| crystal | space group | case | functional | result |
|---|---|---|---|---|
| La2Mn2In | P4/mbm | - | DFT-PBE | largest local spin magnetic moment μ_spin 3.190 Bohr magnetons |
| Sc3B5N8 | Pmm2 | at the lattice parameters of Al3B5N8 | DFT (LDA) | calculated energy gap 0.00 eV |
| Ge2CO2 | I-4m2 | - | PBE+D3(BJ) | average volume per atom 12.3 A^3/atom |
| WTi2VS8 | Cmm2 | (001) in-plane biaxial strain of +1.2% | DFT-PBEsol | average volume per atom 18.4 A^3/atom |